[LDA] TaCo2Al5 (I4/mmm), at 6 GPa: volume = 12.7 Å³/atom
[HSE06+D3] C6H12S2 (P-1), P = 1.5 GPa: volume = 9.0 Å³/atom
[PET-OMAD-S (machine-learned potential)] InAl3N2As2 (Cmm2) (remark: doubtful: it relaxed to a cell whose proportions differ from the given one's by over 8%): volume = 16.9 Å³/atom
[r2SCAN+rVV10] CrF6 (R-3), +0.75% biaxial strain in the (11-20) plane (remark: doubtful: two programs disagree under rev-vdW-DF2): volume = 11.8 Å³/atom